Computed values

We ran r2SCAN on BaK2HfSe3S [P1] (remark: doubtful) and found that its average electron effective mass is 1.03 m0.

We ran LDA on Ca4BiTe2I [I4/mmm] (remark: doubtful) and found that its average electron effective mass is 0.29 m0.

We ran r2SCAN on RbPbIrH6 [F-43m] and found that its average electron effective mass is 0.59 m0.

We ran MS-B86bl on Cu4ZrS4 [I-42m] (remark: doubtful) and found that its average electron effective mass is 0.59 m0.